Computed values

Q: What does LDA give for the neutral tin vacancy in Sb3Sn [Pmm2] (32-site supercell, μ_Sn at the Sn-rich limit) (remark: doubtful: it includes the strain energy of another functional's geometry)?
A: The E_f is 1.24 eV.

Task: estimate the r²SCANh result for a carbon atom occupying a nitrogen lattice site (site 2 of 4) in N7Nb4TaV2 [P-6m2] (3.57% C doping) (remark: doubtful).
Answer: net spin magnetic moment per cell 0.500 Bohr magnetons and largest local spin magnetic moment μ_spin 0.053 Bohr magnetons

Q: What does MACE-MPA-0 (machine-learned potential) give for the neutral antimony vacancy in Br3Ca3Sb [Pm-3m] (28-atom supercell, elemental reference states)?
A: The E_f is 3.33 eV.

Task: estimate the HSE12s result for a (001)-oriented film of InPd (about 10 Å thick, with tin in place of the outermost indium) (remark: doubtful).
Answer: electronic DOS in a window of about ±0.2 eV centered on the Fermi energy 0.307 states/eV per atom

Task: estimate the PET-MAD-S 1.6+D3(BJ) (machine-learned potential) result for Li2Na2PbSb2 [R-3m].
Answer: E_form -0.53 eV per atom

Task: estimate the PET-MAD-S 1.6 (machine-learned potential) result for an arsenic atom occupying a phosphorus lattice site (site 3 of 3) in P6Pt4Sr [C2/c] (site fraction 1/24).
Answer: substitutional energy 0.39 eV

Task: estimate the PBEsol result for the (11-20) face of CsLaTe2 [R-3m] (9.4 Å thick film).
Answer: valence band maximum below the vacuum level 4.29 eV

Task: estimate the HSE06 result for the (10-10) surface of In3Sb2 [P-3m1] (8.5 Å film) (remark: doubtful).
Answer: WF 4.37 eV

Q: What does PET-OMAD-S (machine-learned potential) give for the (100) face of Rh4SbZn3 [I4/mmm] (10.8 Å thick film)?
A: The surface energy σ is 1.49 J/m².

Task: estimate the LDA result for Pb2Sn2Se2STe [Amm2] (remark: doubtful: the gap is so narrow that the bands may be inverted).
Answer: reciprocal of the direction-averaged inverse hole effective mass 0.153 m_0

Q: What does HSE06 give for Cd2S2TeZn [Cm] (remark: doubtful)?
A: The reciprocal of the direction-averaged inverse hole effective mass is 0.580 m_0.

Task: estimate the LDA result for the (10-10) surface of Sc3Rh2In3 [P-62m] (12.8 Å film) (remark: doubtful).
Answer: electronic DOS in a window of about ±0.2 eV centered on the Fermi energy 0.635 states/eV per atom